Computed values

monoclinic HfO2(010) between TiN(001) electrodes, N atom (bonded to 5 Ti at 2.06 to 2.15 Å and 1 Y at 2.87 Å; bonded to the added Y; in the electrode's outer plane) at Y on Hf's site (2.8 Å into the monoclinic HfO2(010) from the electrode's outer plane) in a stack by r²SCAN ΔSCF (remark: atoms' shifts narrowly missed their lab check; one small model of the interface; the stack has a lower, rebuilt form) -> core-level N 1s binding-energy shift (relative to the same atom without the defect) -0.01 eV
freestanding (001)-oriented tetragonal HfO$_{2}$ (P42/nmc) thin film with a thickness of 6 cation layers, Miller indices referred to a 3.6 × 3.6 × 5.2 Å cell, 1 HCl adsorbed per 25 Å² surface cell on each side by one-shot HSE06 on r²SCAN+rVV10 orbitals and geometries (remark: not checked against measurements; the film left that phase as it relaxed, and what it became depends on the search; sensitive to the arrangement of H; the k-mesh can miss a band edge) -> ionisation energy (face with the higher vacuum level) 8.61 eV, ionisation energy (face with the lower vacuum level) 8.38 eV, electron affinity (face with the higher vacuum level) 3.35 eV, electron affinity (face with the lower vacuum level) 3.12 eV, theoretical band gap (counting any surface states) 5.26 eV
gas-phase dissociation dmp⁻ → CH2NMe2⁻ + C2H4, parent molecule: 3-dimethylaminopropyl radical by ωB97M-V//ωB97X-D3(BJ) (remark: not checked against measurements) -> dissociation energy at 0 K 0.96 eV
amorphous Al$_{2}$O$_{3}$ surface with an OH density of 7.2 nm⁻², full inhibitor layer of acetylacetone (enol) (bound by Hacac + OH* → C5H7O2* + H2O), inhibitor coverage 3.6 nm⁻² (molecules), 1.11 nm² cell by HSE06-D3(BJ)//r²SCAN+rVV10 (remark: r2SCAN+rVV10 missed its lab check on layers' densities and losses; one patch of a glass that a learned potential made; the slab has a lower form) -> mean reaction energy per molecule -0.31 eV, reaction energy of putting back the most weakly held molecule 0.13 eV
hexagonal tungsten monocarbide [#187], free-standing 4.97 nm thick (0001) film, thickness 35 atomic layers, two W-terminated surfaces, T = 300 K, I ∥ [11-20], resolved by atomic-sphere weights by DFT (r2SCAN) -> share of the ballistic conductance carried by surface states (over 75% of their weight within 5 Å of the surface) 22 %
bare TaC(100) slab, recoil ejection of C from the surface, outermost surface C, 5-fold coordinated to Ta, one run after a 9.255 eV kick straight out along the normal, lateral cell area 0.79 nm², 0 K by r²SCAN molecular dynamics -> force pulling the C back (at 51.16 fs) 0.58 eV/Å, force pulling the C back (at 66.25 fs) 0.29 eV/Å
gas-phase electron–AlHBr$_{2}$ collision process yielding the AlHBr⁺ fragment ion, a neutral Br atom and 2 free electrons by B2GP-PLYP-D3(BJ)//ωB97X-D3(BJ) (remark: not checked against measurements) -> thermochemical threshold energy at 0 K 11.56 eV
Zn adatom on a free-standing 1H-WS$_{2}$ monolayer with two neighbouring V_S2 column vacancies, top and bottom S missing in each, in its adsorbed configuration by r²SCAN+rVV10 -> Bader charge of Zn 0.32 e, Hirshfeld moment of Zn 0.00 μB, net spin moment 0 μB, shortest Zn-W distance 2.55 Å
layer of O adatoms on the N-terminated ε-TaN(10-11) surface, 1.12 nm² surface supercell by rev-vdW-DF2 (remark: not checked against measurements; the surface itself rearranges; may be far too high, as forms that rebuild the surface were set aside) -> mean formation energy per adsorbate (17.9 per nm², against O2(g)) -2.65 eV
dissociation of TiF$_{3}$Cl into TiF$_{3}$ and Cl in the gas phase by B2GP-PLYP-D3(BJ)//ωB97X-D3(BJ) (remark: not checked against measurements) -> bond dissociation energy at 0 K 4.06 eV
polar o-Hf$_{0.5}$Zr$_{0.5}$O$_{2}$ with 6.25% of the cations replaced by Gd and 1.56% of the O sites left vacant as compensation, ε = 0% (biaxial), (111) film, Hf$_{15}$Zr$_{15}$Gd$_{2}$O$_{63}$ SQS supercell, uniform P reversal, oxygen moving across the cation planes via a Pbcm structure by DFT (r2SCAN) (remark: not checked against measurements) -> switching barrier 154.6 meV per formula unit, energy of the reversed state relative to the start, with the dopants left in place 4.2 meV per formula unit, spontaneous polarization (half the charge switched along c) 67.4 μC/cm²
6-layer stack of H-MoTe2 in AbA BcB CaC AbA BcB CaC stacking, stacking written from the bottom layer up, anion sites capitalized by rev-vdW-DF2 with spin-orbit coupling (remark: not checked against measurements) -> share of the conduction band minimum on layer 5 from the bottom 2 %, share of the conduction band minimum on layer 6 from the bottom 0.00 %
V_O defect in amorphous In-Zn oxide, In/Zn = 1/2, over 26 sampled electron-trap-capable sites, E$_{C}$ − E$_{F}$ = 0 eV by HISS (remark: a learned potential made the glass; not checked against measurements) -> share of sites whose stable charge is 0 58 %, share of sites whose stable charge is +2 42 %
ion-pair production in the gas phase (e + NbO(NH$_{2}$)$_{3}$ → Nb(NH$_{2}$)$_{3}$⁺ + O⁻ + e) by CCSD(T)//ωB97X-D3(BJ) (remark: not checked against measurements; some of this molecule's thresholds have a large triples correction; a structure keeps a stray imaginary mode) -> thermochemical threshold energy at 0 K 12.43 eV
dissociation of adsorbed CH$_{2}$N(CH$_{2}$)CHC into adsorbed CH$_{2}$N(CH)CHC and an adsorbed H atom on Ni-terminated δ-Ni$_{2}$Si(100) (axes b < a < c) by rev-vdW-DF2 (remark: this method missed its lab check) -> activation barrier from the adsorbed reactant 0.80 eV
SiF4 adsorbed on bare W(110), coverage 0.88 per nm², reacted: split into SiF3 (on W) and F (on W), 1 Si-F bond opened by rev-vdW-DF2 (remark: the same calculation in r2SCAN+rVV10 missed its lab check; other products may be lower) -> reactive adsorption energy from the gas (negative if exothermic) -1.05 eV
fluorine incorporated in place of oxygen in an amorphous Ga-Zn-O network (Ga-to-Zn ratio of 5 to 1), O site, pre-defect bonds 1.81/1.84 Å to Ga and 2.08 Å to Zn, E$_{F}$ = E$_{C}$, vs. ½F$_{2}$ and ½O$_{2}$ by HISS (remark: a learned potential made the glass; not checked against measurements; one site in one model) -> formation energy (charge +1) 0.77 eV, formation energy (charge -1) 0.28 eV
gas-phase reaction HfCpCl3 + Si(OH)(OSiH3)3 → Hf(OSi(OSiH3)3)CpCl2 + HCl, second reactant: a molecular model of a lone silanol; surface modeled: silica by PBE0-D3(BJ)//ωB97X-D3(BJ) (remark: not checked against measurements) -> reaction enthalpy at 298 K -7.0 kJ/mol
orthorhombic antipolar HfO$_{2}$ (space group No. 61, Pbca) containing aluminum on 6.25% of its cation sites and charge-balancing oxygen vacancies on 1.56% of its O sites, coherent with the (001) plane of the polar phase at -3% biaxial strain, in its own most stable orientation, one SQS supercell (Hf$_{30}$Al$_{2}$O$_{63}$) by DFT (LDA) (remark: not checked against measurements) -> energy relative to the polar Pca21 film -71.2 meV per formula unit
hydrogenated amorphous silicon carbide (a-SiC:H, 42 at.% H, Si$_{40}$C$_{44}$H$_{60}$ cell), one NO molecule, at the TS, bottleneck of one cell, d(center–nearest atom) = 1.61 Å in the unperturbed host, guest–host d$_{min}$ = 1.92 Å for N···H by r²SCAN+rVV10 (remark: the glass is a bond-switching model; the search can miss sites where the gas takes an electron or reacts; for the intact gas, which may also react with the glass) -> harmonic wavenumber of the guest with the glass held still (highest mode) 1880 cm-1, harmonic wavenumber of the guest with the glass held still (2nd highest mode) 260 cm-1, harmonic wavenumber of the guest with the glass held still (3rd highest mode) 240 cm-1, harmonic wavenumber of the guest with the glass held still (4th highest mode) 200 cm-1, harmonic wavenumber of the guest with the glass held still (5th highest mode) 160 cm-1
alpha-quartz SiO2 [P3221], interstitial H next to interstitial H, charge -1, spin 1/2, about C2 symmetry, nucleus: H with 1 H at 1.39 Å and 1 Si at 1.63 Å, part of the defect and with the most spin, mean of 2 alike by r²SCAN on HSE06 geometries (remark: this charge is never the stable one) -> isotropic ¹H hyperfine coupling a 691 MHz, axial ¹H hyperfine coupling b (A∥ = a + 2b) 6.88 MHz, net spin on the atom (in its Voronoi cell) 0.399 electrons
orthorhombic lutetium monosilicide [#63], native lutetium interstitial by PBEsol + transition-state theory with r²SCAN vibrations (remark: the same calculation in r2SCAN missed its lab check on diffusion in compounds; its lowest form is Lu on Si's site plus Si interstitial) -> log10 of the defect's own diffusion coefficient in cm²/s at 300 °C (along c) -12.7
reaction W((CH3)3CN)2(N(CH3)2)2* → W(CH3C(CH2)(CH3)N)((CH3)3CN)(N(CH3)2)2* + H* on Si-terminated tetragonal WSi2(112) by RPBE//rev-vdW-DF2 -> activation barrier from the adsorbed reactant 1.85 eV, energy of the transition state relative to the gas-phase reactant 1.76 eV
gallium-doped wurtzite Al$_{0.75}$Sc$_{0.25}$N (50% of cation sites), σ = 0, single SQS configuration, Ga$_{24}$Sc$_{12}$Al$_{12}$N$_{48}$ by DFT (r2SCAN) (remark: the same calculation in r2SCAN+rVV10 missed its lab check) -> electromechanical coupling kt² 8.1 %
reaction CHCHCCHO* + O* → CHCHCCO* + OH* on the Ir(111) surface by harmonic transition-state theory on RPBE//rev-vdW-DF2 -> log10 of the forward rate constant in s⁻¹ (200 °C, per site at unit coverages) -6.3, log10 of the forward rate constant in s⁻¹ (300 °C, per site at unit coverages) -2.9, log10 of the forward rate constant in s⁻¹ (400 °C, per site at unit coverages) -0.5, log10 of the backward rate constant in s⁻¹ (300 °C, per site at unit coverages) -4.1
orthorhombic hafnium disilicide [#63], silicon-site vacancy by DFT (PBEsol) (remark: the same calculation in r2SCAN missed its lab check on diffusion in compounds) -> migration barrier (along a) 1.30 eV, activation energy of diffusion, formation plus migration (along a, stoichiometric crystal at 300 °C) 2.13 eV, migration barrier counted from the lowest metastable state on its path (along a) 0.69 eV, migration barrier (along b) 1.75 eV, activation energy of diffusion, formation plus migration (along b, stoichiometric crystal at 300 °C) 2.57 eV, migration barrier (along c) 0.35 eV
hcp Mg [P63/mmc] by LAK (remark: not checked against measurements) -> product ρλ of resistivity and mean free path (constant mean free path, along a) 11.7 ×10⁻¹⁶ Ω m², product ρλ of resistivity and mean free path (constant mean free path, along c) 9.99 ×10⁻¹⁶ Ω m², product ρλ of resistivity and mean free path (constant mean free path, averaged over directions) 11.1 ×10⁻¹⁶ Ω m²
the a fault with a vector of about [0.6 -0.7 0.5], which began as the Ir-rich antiphase boundary on (2 1 0) with displacement vector 1/2[1 -1 1] in CsCl-type IrAl by DFT (r2SCAN) (remark: it slid to another displacement vector as it relaxed) -> radius of the largest interstitial hole, to the nearest nucleus 1.89 Å
isolated neutral Mg–Xe atom pair, lowest electronic state found, relative to the separated-atom limit by scalar-relativistic r²SCAN (remark: not checked against measurements) -> interaction energy (1.8 Å apart) 9.530 eV, interaction energy (2 Å apart) 5.255 eV, interaction energy (2.2 Å apart) 3.002 eV, interaction energy (2.4 Å apart) 1.783 eV, interaction energy (2.6 Å apart) 1.092 eV, interaction energy (2.8 Å apart) 0.682 eV
atomic N adsorbed on Ni/Si-terminated NiSi(010) (axes b < a < c) by rev-vdW-DF2 (remark: this method missed its lab check) -> formation energy (against NH3(g) and H2(g)) -0.20 eV
the gas-phase reaction TeH(nPr) → TeH2 + propene by r²SCAN-D4//PBE0-D3(BJ) (remark: not checked against measurements) -> reaction enthalpy at 298 K 84.8 kJ/mol
Sn on Ga's site with added H near the interface of amorphous HfO2 on amorphous InGa3Zn2O8, 2.6 Å into the amorphous InGa3Zn2O8 from interface 1 by hybrid DFT (HSE06) (remark: one site in one model; includes a wider rearrangement of the stack; not checked against measurements) -> binding energy (positive if bound) relative to a free H atom (Fermi level at the VBM of amorphous InGa3Zn2O8) 6.20 eV, binding energy (positive if bound) relative to a free H atom (Fermi level at mid-gap of amorphous InGa3Zn2O8) 4.77 eV, binding energy (positive if bound) relative to a free H atom (Fermi level at the CBM of amorphous InGa3Zn2O8) 3.34 eV